First-principles data

Au₄Si in I4̄2m | r²SCAN | magnetization M 0.00 Bohr magnetons per atom